First-principles data

According to r²SCAN, Zr2Ti5N7 (I4/mmm, no. 139) has a density of states within about 0.4 eV of the Fermi energy of 0.398 states/eV per atom.